Q: What does RPBE//r²SCAN+rVV10 give for a neutral Te atom on Si's site in Si(001)-(2×1)-H surface with the in-plane lattice strained −3.0% from its unstrained value (2.22 nm² supercell) (remark: r2SCAN+rVV10 missed its lab check)?
A: The segregation energy from the ninth atomic layer to the top atomic layer, with that site's H gone to the gas as ½ H2 (negative if favourable) is -1.66 eV.